First-principles data

Task: estimate the r²SCAN result for BiRh2Te3 (Pm, No. 6).
Answer: modulus of rigidity 46 GPa and E 120 GPa